PET-OMAD-S (machine-learned potential) gives Cd$_{3}$PbS$_{4}$ (No. 221) a lowest optical phonon at the zone centre (negative if imaginary) of 45.79 cm⁻¹.
LDA gives PtS (No. 131) a lowest optical phonon at the zone centre (negative if imaginary) of 108.5 cm⁻¹.
PBEsol predicts that a 2D sheet of SnCdSSe (under an in-plane biaxial strain of +1.6%) has a lowest optical phonon at the zone centre (negative if imaginary) of 62.46 cm⁻¹.
PET-OMat-S (machine-learned potential) predicts that PdNiSn2 (Pmn21) has a lowest optical phonon at the zone centre (negative if imaginary) of 72.90 cm⁻¹.
EAM (force field) predicts that Fe$_{2}$CoPd (No. 123) has a lowest optical phonon at the zone centre (negative if imaginary) of 127.7 cm⁻¹.
PET-MAD-S 1.6 (machine-learned potential) predicts that GeSi$_{5}$ (No. 119) (under biaxial strain of -1.5% in the (110) plane) has a lowest optical phonon at the zone centre (negative if imaginary) of 120.7 cm⁻¹.
PBEsol gives Ga$_{2}$AlN$_{3}$ (No. 186) a lowest optical phonon at the zone centre (negative if imaginary) of 79.80 cm⁻¹, a mean electronic relative permittivity of 5.345 and a long-wavelength refractive index (mean over directions) of 2.312.
MACE-MPA-0 (machine-learned potential) gives alpha-NaMnO$_{2}$ (remark: not the ground state) a lowest optical phonon at the zone centre (negative if imaginary) of 159.0 cm⁻¹.
PET-OMAD-S (machine-learned potential) gives Al2CS (R3m) a lowest optical phonon at the zone centre (negative if imaginary) of 148.8 cm⁻¹.
PBEsol predicts that MgSnN$_{2}$ (No. 156) (at 4 GPa) has a lowest optical phonon at the zone centre (negative if imaginary) of 121.9 cm⁻¹.
vdW-DF gives LaAgNi (P-6m2) a lowest optical phonon at the zone centre (negative if imaginary) of 57.61 cm⁻¹.
PET-OMat-S (machine-learned potential) predicts that CrNbC (No. 10) has a lowest optical phonon at the zone centre (negative if imaginary) of 168.9 cm⁻¹.
PBE+D3(BJ) gives alpha-TiNBr (Pmmn) (-3% uniaxial strain along [001]) a lowest optical phonon at the zone centre (negative if imaginary) of 75.73 cm⁻¹.
MACE-MPA-0 (machine-learned potential) gives RhNiAl$_{2}$ (No. 123) a lowest optical phonon at the zone centre (negative if imaginary) of 130.0 cm⁻¹.
PET-OMAD-S (machine-learned potential) gives Ca2LaCP (P4mm) a lowest optical phonon at the zone centre (negative if imaginary) of 76.06 cm⁻¹.
SevenNet-l3i5 (machine-learned potential) predicts that CaSnZr$_{2}$Se$_{6}$ (No. 123) has a lowest optical phonon at the zone centre (negative if imaginary) of -111.5 cm⁻¹.